With r2SCAN+rVV10, we obtain for the (101) surface of monoclinic Mg₂ZnS₃ (space group Cc, no. 9) an E_surf of 0.74 J/m².
With r2SCAN+rVV10, we obtain for hexagonal Ge2Sb2Te5 (space group P-3m1) a crystal density of 6.27 g cm⁻³, a signed distance to the hull of all other phases (positive above) of 29 meV atom⁻¹, an atomisation energy per atom of 2.99 eV per atom and an electronic DOS g(EF) of 0.06 per eV per atom. When it is measured, the density is 6.441 g/cm³ (trigonal, X-ray density).
Calculations on the (110) surface of cubic ordered Hg₀.₂₅Cd₀.₇₅Se (space group P4̄3m, no. 215) with r2SCAN+rVV10 yield an E_surf of 0.43 J/m².
With DFT-r2SCAN, we obtain for Lu2CoGa4Ge2 (space group I4/mmm) a modulus of elasticity in shear of 57 GPa and an elastic modulus of 144 GPa.
With DFT-r2SCAN, we obtain for the (10-10) surface of Ti3Fe2Si3 (space group P63/mcm) an E_surf of 1.94 J/m².
Calculations on hexagonal Rb₃OI (space group P6₃/mmc, no. 194) with r2SCAN+rVV10 yield a crystal density of 3.87 g cm⁻³, a signed distance to the hull of all other phases (positive above) of -6 meV atom⁻¹ and an atomisation energy per atom of 2.75 eV per atom.
Calculations on Sn on Sb's site in Sb2Te3 (space group R-3m) with the study of a defect (r2SCAN+rVV10, against HSE06's band edges) yield a defect formation energy at mid-gap under the most favorable growth conditions of -0.23 eV and a ΔHf of the defect at EF = E_VBM + Eg/2 on its energetically preferred site, in its most favorable growth limit of -0.23 eV.
With HSE06, as a correction to r2SCAN+U+rVV10, we obtain for the (111) surface of monoclinic bismuth nickel manganese oxide (space group C2/c, no. 15) an IP (HSE06) of 5.58 eV and an E_vac − E_CBM (HSE06, most stable face) of 3.35 eV.
Calculations on a neutral vacant Ag site in monoclinic Ag₂In₂TeS₃ (space group C2, no. 5) with r2SCAN+rVV10 yield a M_tot(with vacancy) − M_tot(pristine) of 0.00 Bohr magnetons.
Calculations on ScF2 (space group Fm-3m) (no spin) with DFT-r2SCAN yield a ΔEf of -3.47 eV per atom.
With DFT-r2SCAN, we obtain for cubic PbCd₆O₈ (space group Fm3̄m, no. 225) a crystal density of 8.02 g cm⁻³, a signed distance to the hull of all other phases (positive above) of 27 meV atom⁻¹ and an atomisation energy per atom of 3.32 eV per atom.
With DFT-HSE06, we obtain for cubic sodium tetracyanidoborate (space group Fd3̄m, no. 227) a net magnetic moment μ of 0.00 μB/atom.